r2SCAN+rVV10 run on C18H18N2O in No. 4 finished: E_above_hull = 181 meV per atom, cohesion energy = 5.02 eV atom⁻¹, crystal density = 1.32 g/cm^3
DFT (r2SCAN) run on Ca4ScS5 in No. 139 (remark: metallic, and in good metals electrons carry most of the heat) finished: Pugh's ductility index (B/G) = 1.42, vl = 6.86 km s⁻¹, speed of sound (transverse waves) = 4.14 km s⁻¹, mean sound speed = 4.57 km s⁻¹, TD = 487 K, minimal lattice thermal conductivity (k_min) = 1.1 W/m·K